Computed values

Formula; Symmetry; Case; Theory; Remark; Result
LuOs2Si2 (lutetium osmium silicide); I4/mmm, tetragonal; -; RPBE; not checked against measurements; "ρ₀λ product along a (constant mean free path approximation) 13.3 ×10⁻¹⁶ Ω m²; (ρ₀λ)_c, constant mean free path 9.69 ×10⁻¹⁶ Ω m²; (ρ₀λ)_avg, average over transport directions, constant mean free path 11.9 ×10⁻¹⁶ Ω m²"
one Cr atom on free-standing pristine monolayer 1T-HfSe2; -; -; rev-vdW-DF2 on r²SCAN+rVV10 geometries; "the same calculation in r2SCAN+rVV10 missed its lab check; may not be converged"; transition-state energy relative to the isolated atom, for passage through the sheet -0.07 eV
a-HfO2 with an OH site density of 6.7 sites/nm²; -; "tetrakis(dimethylamido)hafnium adsorbed on a full inhibitor layer of butylphosphonic acid (bound by BuPO3H2 + OH* → PC4H10O3* + H2O; 3.3 per nm²), cell footprint 1.19 nm², gas pressure set to 10 Pa"; transition-state theory on rev-vdW-DF2//r²SCAN+rVV10; "not checked against measurements; one patch of a glass that a learned potential made; with estimated vibrations"; log10 θ_mol,eq (fractional, non-reactive) at 250 °C -9.4
a-InGaZnO (In:Ga:Zn = 4:2:3); -; "In atom (neighbours O at 2.12, 2.16, 2.19, 2.20, 2.30 and 2.60 Å; nearest metal In at 3.33 Å; 6.97 Å from the defect) at an O vacancy (charge +1; the missing O was bonded to 2 In and 2 Zn; nearest metals In at 2.0 Å, Zn at 2.2 Å, Zn at 2.6 Å, In at 3.2 Å and In at 3.5 Å)"; HSE06 on r²SCAN geometries; "not checked against measurements; a learned potential made the glass; it may ionize in a larger cell; this method's Ga and In couplings were 30 to 70% too small in two measured radicals; the isotropic part lacks core polarization; this form is never the stable one in HSE06"; "isotropic hyperfine parameter a for In-115 189 MHz; smallest-magnitude principal value of the ¹¹⁵In hyperfine tensor 187 MHz; ¹¹⁵In A-tensor principal value (middle by absolute value) 188 MHz; ¹¹⁵In hyperfine interaction along the principal axis of strongest coupling 193 MHz"